{"formula": "a-InGaZnO (In:Ga:Zn = 3:1:2)", "case": "O atom (of a hydroxyl; neighbours Zn at 1.97 Å (which has 3 O), In at 2.15 Å (6 O), In at 2.35 Å (5 O); H at 1.024 Å; 1.02 Å from the defect) at an O vacancy holding two H (charge +2; as one H on metal and a hydroxyl; the missing O was bonded to 1 In, 1 Ga and 2 Zn; nearest metals Zn at 1.7 Å, Ga at 2.0 Å, Zn at 2.1 Å, In at 3.0 Å and Ga at 3.4 Å)", "xc": "HSE06 ΔSCF on r2SCAN geometries", "remark": "a learned potential made the glass; includes a lasting rearrangement of the glass; without the cell's charged background, about 0.2 eV higher per unit of positive charge", "O 1s core-level shift (CLS) from the mean O binding energy in the pristine film [eV]": 1.20}